{"formula": "vacant N site near the interface of SiO2 on both polar faces of GaN", "case": "depth 1.3 Å in GaN, interface 1 = Ga-polar (0001) GaN meeting SiO2, 4 Ga nearest neighbours", "xc": "TASK", "remark": "one site in one model; the defect moves or rebonds away from this site; includes a wider rearrangement of the stack; the same calculation in HSE06 missed its lab check", "(+1/0) charge transition level above the VBM of GaN [eV]": 2.11, "(0/-1) charge transition level above the VBM of GaN [eV]": 2.76}
{"formula": "a Ga vacancy near the interface of Al2O3 on GaN(0001)", "case": "1.6 Å into the GaN from interface 2, the N face, (000-1), of GaN against Al2O3, at a site bonded to 4 N", "xc": "HISS", "remark": "one site in one model; a metastable level in HSE06; the defect moves or rebonds away from this site; the same calculation in HSE06 missed its lab check", "(+2/+1) charge transition level above the VBM of GaN [eV]": 2.40, "(+2/0) charge transition level above the VBM of GaN [eV]": 1.67, "(+1/0) charge transition level above the VBM of GaN [eV]": 0.93}